DFT results

DFT (r2SCAN) run on Li2MgPb in Fm-3m, #225 finished: lattice constant a = 6.768 Å; vs measured: a = 6.781 Å (Cu2MnAl type)
DFT-PBEsol run on c-boron nitride, Cl-on-N substitution, defect charge of +2 (remark: from a small supercell, whose images affect the defect strongly) finished: on-site force constant of Cl (in any direction) = 27.5 eV/Å²
ωB97M-V//ωB97X-D3(BJ) run on reaction of YCl3 with Si2H6 to form Y(SiH3)Cl2 and SiH3Cl in the gas phase finished: Eckart tunneling factor at the highest transition state (100 °C) = 1, Eckart tunneling factor at the highest transition state (200 °C) = 1, Eckart tunneling factor at the highest transition state (300 °C) = 1, Eckart tunneling factor at the highest transition state (400 °C) = 1
HSE06 on r²SCAN geometries run on amorphous form of InGaZnO4, O atom (bonded to 1 In and 2 Ga at 1.81 to 2.25 Å), quenched, defect-free, sample ID 5 (remark: such values missed their lab check; a learned potential made the glass) finished: quadrupole coupling C_Q of ¹⁷O = 5.76 MHz
r²SCAN+rVV10 run on substrate-free HfO2 film 6 cation layers thick, cut parallel to the (101) plane of the tetragonal P42/nmc crystal, Gd one cation layer below the outermost, 2 Gd-for-Hf substitution and 1 missing O per 45 Å² cell, nothing adsorbed, axes of the 3.6 × 3.6 × 5.2 Å cell (remark: this method missed its lab check; the doped film is only metastable; the doped film is only metastable with the dopants in the middle) finished: segregation energy from the film's middle (negative if favorable) = -0.496 eV per Gd
r²SCAN with semicore states run on amorphous In-Ga-Zn oxide (In:Ga:Zn = 2:1:3), O atom (bonded to 2 In and 1 Ga at 1.87 to 2.15 Å), defect-free, quenched sample 1 (remark: such values missed their lab check; a learned potential made the glass) finished: quadrupole coupling C_Q of ¹⁷O = 4.19 MHz
DFT (r2SCAN) run on non-crystalline In–Ga–Zn oxide with [In]:[Ga]:[Zn] = 1:3:6, O atom (neighbours Ga at 1.81 Å (which has 4 O), Zn at 2.03 Å (5 O), Zn at 2.03 Å (5 O), In at 2.49 Å (6 O)), quenched, defect-free, sample ID 4 (remark: not checked against measurements; a learned potential made the glass) finished: initial-state O 1s binding-energy shift (relative to its element's mean in the defect-free film) = -0.15 eV
LAK on r²SCAN geometries run on a-GaZnO (Ga:Zn = 1:2), Zn atom (neighbours O at 1.88, 1.95, 2.00 and 2.02 Å; nearest metal Ga at 2.56 Å; 3.62 Å from the defect) at an O vacancy holding one H (charge 0; as H on metal; the missing O was bonded to 1 Ga and 2 Zn; nearest metals Zn at 1.4 Å, Zn at 2.0 Å, Ga at 2.6 Å, Ga at 3.2 Å and Zn at 3.5 Å) (remark: a learned potential made the glass; this form is never the stable one in HSE06) finished: net s spin on the atom (in its PAW sphere) = -0.002 electrons, net p spin on the atom (in its PAW sphere) = -0.003 electrons, net d spin on the atom (in its PAW sphere) = 0.000 electrons
r²SCAN+rVV10 run on free-standing (10-11) film of 4 cation layers cut from hexagonal (P-3m1) La2O3, indexed with a = 3.9 Å, b = 3.9 Å, c = 6.1 Å, no adsorbates (remark: not checked against measurements) finished: effective coordination number in cation layer 1 (counted from the surface, mean of both faces) = 4.7, effective coordination number in cation layer 2 (counted from the surface, mean of both faces) = 6.2
transition-state theory on optB88-vdW//r²SCAN+rVV10 run on bare Ru(0001), Hf(NO3)4 adsorbed on a full inhibitor layer of butanethiol (bound by BuSH → C4H9S* + ½ H2; 5.7 per nm²), less one molecule per cell,, 1.57 nm² cell, gas at 10 Pa (remark: not checked against measurements; the adsorbed precursor is ionized, so this holds only at about one per cell; with estimated vibrations) finished: log10 of the equilibrium fractional coverage by the intact molecule, ignoring reactions (250 °C) = -2.1
HSE06 on r²SCAN+rVV10 geometries run on substrate-free HfO2 film 2 cation layers thick, cut parallel to the (101) plane of the tetragonal P42/nmc crystal, indexed in a 3.6 × 3.6 × 5.2 Å basis, double-sided H2O adsorption, 4 per side per 45 Å² cell (remark: not checked against measurements; it may have no barrier to the lower form; sensitive to the arrangement of H; only metastable; the k-mesh can miss a band edge) finished: ionisation energy (mean of both faces) = 6.66 eV, electron affinity (mean of both faces) = 1.02 eV, calculated band gap (counting any surface states) = 5.64 eV
one-shot HSE06 on r²SCAN+rVV10 orbitals and geometries run on freestanding ZrO2 membrane with (-111) faces and 5 cation layers, derived from the monoclinic P21/c polymorph, F substituted for O at 2 F per O, 4 O replaced per 44 Å² on each face (remark: not checked against measurements; the k-mesh can miss a band edge) finished: electron affinity (from the bulk band edge, mean of both faces) = 5.18 eV
harmonic transition-state theory on r²SCAN+rVV10//rev-vdW-DF2 run on the reaction CHCCCHCHC* → CCHCHC* + CHC* on Ir(211) (remark: the same calculation in rev-vdW-DF2 missed its lab check on barriers) finished: log10 of the forward rate constant in s⁻¹ (200 °C) = 1.9, log10 of the forward rate constant in s⁻¹ (300 °C) = 3.9, log10 of the forward rate constant in s⁻¹ (400 °C) = 5.3, log10 of the backward rate constant in s⁻¹ (300 °C, per site at unit coverages) = -1.6
ωB97X-D3(BJ) run on gaseous HfCl(NH3)⁻, triplet, anion of: amminechlorohafnium (remark: a ground state's spin is unsure; more diffuse functions might bind the anion more) finished: zero-point energy = 0.981 eV, lowest harmonic wavenumber = 18 cm-1, highest harmonic wavenumber = 3300 cm-1
r²SCAN+rVV10 run on Si0.5Ge0.5(100)-(2×1) with H-capped dimers (one H per dimer atom) and adsorbed HBr, adsorbed without dissociation, 0.82/nm² (remark: not checked against measurements; one random arrangement of the alloy) finished: adsorption energy (negative if bound) = -0.20 eV
r²SCAN + T-matrix and Boltzmann transport run on beta-Ga2O3 in C2/m, Au on Ga's site, octahedral Ga site, charge +2, no free-carrier scattering, 1e20 defects/cm³ (remark: this method missed its lab check on dopants that give free carriers; the longest shear waves are probably too slow) finished: mean phonon-defect scattering rate from the mass change alone (1 THz) = 0.32 ns⁻¹